{"formula": "rhombohedral Ga2CaN2", "sg": "R-3m, #166", "xc": "r2SCAN, at 300 K with vibrations", "phonon-corrected volume V at 300 K from the r2SCAN meta-GGA [Å³ per atom]": 13.37}
{"formula": "monoclinic Al6O19P4", "sg": "C2, #5", "xc": "r2SCAN", "remark": "without LO-TO splitting", "highest-frequency Γ mode without LO–TO splitting [cm⁻¹]": 1238}
{"formula": "TiO2", "sg": "P-31m", "experimental value": "TiO2 (phase not stated): formation enthalpy -938.7 kJ/mol (298 K)", "xc": "HSE06", "formation energy per atom [eV atom⁻¹]": -3.10}
{"formula": "tetragonal VSc3O", "sg": "P4/mmm, #123", "xc": "r2SCAN, from the optical spectrum", "Drude plasma frequency [eV]": 1.39}
{"formula": "trigonal MgNa3As", "sg": "P-3m1, #164", "xc": "r2SCAN", "formation energy per atom [eV atom⁻¹]": -0.33}
{"formula": "tetragonal Bi2IrRhHf2", "sg": "P-4m2, #115", "case": "(001) facet", "xc": "r2SCAN+rVV10", "surface energy per unit area [J m-2]": 1.75}
{"formula": "hexagonal MoSeS", "sg": "P-6m2, #187", "xc": "r2SCAN+D4", "bulk modulus K [GPa]": 51}
{"formula": "tetragonal GaCd2AgTe4", "sg": "I-42m, #121", "case": "temperature: 300, bands: hse06, carriers: electrons, doping: 19", "xc": "strained cells' levels (r2SCAN, without spin-orbit coupling)", "electron DP constant [eV]": 5.8}